Calculated properties

| Crystal | Symmetry | Case | Theory | Electronic DOS in a window of about ±0.4 eV centered on the Fermi energy [states/eV per atom] |
|---|---|---|---|---|
| YZnIn2 | P4/mmm, #123 | neutral Zn antisite on the In site, periodic cell with 32 atoms | HSE06 | 0.323 |